Formula, Case, Method, Remark, Lower limit of log10 of the uptake rate on Co(0001) over that on SiOCH (150 °C), Upper limit of log10 of the uptake rate on Co(0001) over that on SiOCH (150 °C)
"clean Co(0001) vs. methylated amorphous SiO₂ as a proxy for SiOCH, with Si-CH₃ and OH densities of 2.8 and 1.4 nm⁻²", "initial uptake of bis(ethylcyclopentadienyl)ruthenium with no inhibitor, precursor supplied at 10 Pa", transition-state theory on optB88-vdW//r2SCAN+rVV10 (no better than guessing on published processes), "r2SCAN+rVV10 missed its lab check on sticking probabilities; first steps on ideal surfaces, not a film's selectivity; one patch of a glass that a learned potential made; the limits are for a further step that takes 1 s or no time; the slab may have a lower form; this approach missed its lab check on selectivity; uptake on Co(0001) may be too high; uptake on SiOCH may be too high", 14.3, 18.0